crystal & case & theory & remark & unfolded spectral weight at the Fermi wave vector kF [%] & projection of the band onto Sn atoms at the Fermi surface [%] & band weight on replaced host atom (undoped, at FS) [%] \\
\hline
c-BN:Sn (F-43m) with Sn_B on 6.25% of B sites, 5.3×10²¹ cm⁻³ & periodically repeated neutral dopants, lattice constants fixed at the undoped r2SCAN values, no SOC & TASK on r²SCAN geometries & not checked against measurements & 69 & 19 & 4.1 \\